DFT results

| compound | space group | method | V/N [Å^3/atom] |
|---|---|---|---|
| NbAu$_{5}$ | P2/m, #10 | HISS | 17.5 |